First-principles data

Formula  Case  Theory  W-N bond length of the newly formed bond in the product [angstrom]
β-Si3N4(0001) with 6.0 NH2 and 6.0 NH per nm²  reaction N-H* + W(NtBu)2(NMe2)2 → N-W(NtBu)2(NMe2)* + HNMe2 (first ligand exchange), 1.50 nm² cell  r2SCAN+rVV10  1.98